Computed values

ordered Ba1.5Sr0.5Si (Pmc2_1); r²SCAN; volume: 37.5 Å³/atom